Computed values

hybrid DFT (HSE06) predicts that K2Lu4TaNbO12 (space group Cm, No. 8) has a highest zone-centre vibration of the computed cell of 827.0 cm⁻¹ and an energy of mixing from KLu2NbO6 and KLu2TaO6 in the C2/m structure of 0.016 meV/atom.
DFT (r2SCAN) gives Rb2CaClI3 (space group Immm, No. 71) a highest zone-centre vibration of the computed cell of 285.6 cm⁻¹.
hybrid DFT (HSE06) predicts that Cd5STe3Se (space group P1, No. 1) has a highest zone-centre vibration of the computed cell of 253.1 cm⁻¹ and an energy of mixing from Cd5STe4 and Cd5SSe4 in the I-4 structure of 4.741 meV/atom.
N12 predicts that In5GaAs2P2Sb2 (space group C2) has a highest zone-centre vibration of the computed cell of 314.1 cm⁻¹.